Simulation summary

Within HISS, Be4SO3 in Amm2 (+1% biaxial strain parallel to (001)) is found to have a calculated smallest valence-to-conduction band gap at the same k-point of 4.999 eV.
ordered K1.5Li1.5P in R-3m was studied in r2SCAN, where its atomic volume equals 27 Å³/atom.
Within SevenNet-0 (machine-learned potential), CsTlIn2Cl4 in P2/m is found to have a shear modulus (VRH average) of 6.68 GPa, a Young's modulus (Voigt–Reuss–Hill average) of 18.18 GPa, a νH of 0.360, a polycrystalline longitudinal elastic wave velocity vl of 2.723 km/s, a transverse wave speed cT in a polycrystalline solid of 1.273 km/s and a θD^el of 129.6 K.
Within PBEsol, Cs2ThIBr5 in Cm is found to have a formation enthalpy of -1.9 eV per atom.
Within PBEsol, AgMgVSO3 in P1 is found to have a minimum optical phonon frequency ω_min at the Γ point (imaginary modes negative) of 58.84 1/cm.
TaP2 in P-1 was studied in M06-SX, where its calculated electronic band gap equals 0.0 eV.
Pt5Cd in P4/mmm was studied in PBEsol, where its DOS near EF (about ±0.2 eV) equals 1.282 states/eV per atom, its shear modulus (VRH average) equals 62.22 GPa, its Young's modulus (Voigt–Reuss–Hill average) equals 171.8 GPa, its elastic stiffness coefficient c11 equals 349.8 GPa, its elastic stiffness coefficient c12 equals 159.8 GPa and its elastic stiffness coefficient c13 equals 208.4 GPa.
Within PET-OMAD-S (machine-learned potential), ordered Nb3Te0.5Se0.5 in Pm-3 is found to have a formation enthalpy of -0.2 eV per atom.